Simulation summary

Within r²SCAN+rVV10, one adsorbed Ti atom on an Cu(110) substrate (remark: the adatom is metastable, as it's lower once it enters or rearranges the surface) is found to have a nearest Cu neighbor distance at the minimum-energy binding site of 2.49 Å, an adsorption height at the most stable site, measured from the clean surface's topmost atom of 1.28 Å, a Bader charge q in the most favorable site of 1.06 e and an adatom local spin magnetic moment, magnitude, by Hirshfeld analysis at the energetically most favourable site of 1.65 μB.
Within r2SCAN, an O atom (bonded to 1 Ga and 3 Zn; 3.75 Å from the defect) at interstitial H (charge -1; as a hydroxyl; nearest metals Ga at 2.4 Å, Zn at 2.5 Å, In at 3.1 Å, Ga at 3.4 Å and Zn at 3.6 Å) in low-density a-InGaZnO4 model with ρ = 5.53 g·cm⁻³ (remark: such values missed their lab check; a learned potential made the glass; metals trap two of the electrons, and in HSE06 such forms are almost never as stable as charge +1; includes a lasting rearrangement of the glass) is found to have a ¹⁷O QCC (C_Q) of -2.27 MHz and an asymmetry parameter of the nuclear quadrupole interaction of 0.64.